- Ca4SeS2Te (Pmmm): DFT-PBEsol formation energy -1.97 eV per atom
- HfZrSe2Te2 (P-3m1): r²SCAN-L (remark: doubtful: it includes the strain energy of another functional's geometry) formation energy -1.21 eV per atom
- AlGa2B6 (R-3m): RPA@r²SCAN formation energy 0.24 eV per atom
- V₆Mn₄CoPd (I4/mmm, tetragonal): DFT-r2SCAN (remark: doubtful) formation energy -0.14 eV per atom
- ZrPtS₄ (Cm, monoclinic): r²SCAN-L (remark: doubtful: it includes the strain energy of another functional's geometry) formation energy -0.82 eV per atom
- Ru₃RhAu₄ (C222, orthorhombic): DFT-r2SCAN formation energy 0.37 eV per atom
- Ni₂AuSn₂ (P3m1, trigonal): DFT-PBEsol formation energy -0.25 eV per atom
- Li2AlH5 (P4/mmm): DFT-r2SCAN formation energy -0.16 eV per atom
- LaNbO₄ (C2/m, monoclinic): MACE-MPA-0 (machine-learned potential) formation energy -3.16 eV per atom
- Rb2O (P-3m1): SevenNet-l3i5 (machine-learned potential) formation energy -0.93 eV per atom; vs experiment: Rb2O (cubic, Fm-3m): formation enthalpy = -337 kJ/mol (298 K)
- PbGe3Si2N8 (R3m): DFT-r2SCAN formation energy -0.11 eV per atom
- CdZn5S5Se (P3m1): DFT-PBEsol formation energy -0.75 eV per atom
- Zr₃S₃SeTe₂ (Cm, monoclinic): DFT-r2SCAN (remark: doubtful: it includes the strain energy of another functional's geometry) formation energy -1.36 eV per atom
- Ca₂AgSn (Fm3̄m, cubic): r²SCAN+SOC formation energy -0.57 eV per atom
- WC-type MoN (P-6m2): r²SCAN+rVV10 formation energy -0.48 eV per atom; vs experiment: MoN (phase not stated): formation enthalpy = -70 kJ/mol
- Cs2NaRhCl6 (P-3m1): r²SCAN+D3(BJ)+SOC formation energy -1.79 eV per atom
- LiTaRuPb (F4̄3m, cubic): RPA@r²SCAN formation energy -0.12 eV per atom
- InHfZn (I4mm, tetragonal): DFT-PBEsol formation energy -0.11 eV per atom
- HfAgCuIn (F-43m): OFR2 formation energy -0.10 eV per atom
- ZrAu3 (I4/mmm): DFT-HSE06 formation energy -0.47 eV per atom
- Na₂TlBiI₄Br₂ (P1, triclinic): DFT-PBEsol formation energy -1.04 eV per atom
- CdPb₃Se₃Te (R3m, rhombohedral): PET-MAD-S 1.6 (machine-learned potential) formation energy -0.55 eV per atom
- La₂TeSeH₂ (P6̄m2, hexagonal): PET-OMat-S (machine-learned potential) formation energy -1.40 eV per atom
- LiO (P4₂/mmc, tetragonal): WC (remark: doubtful: it includes the strain energy of another functional's geometry) formation energy -1.10 eV per atom; vs experiment: Li2O2 (P63/mmc): formation enthalpy = -634.3 kJ/mol (298.15 K)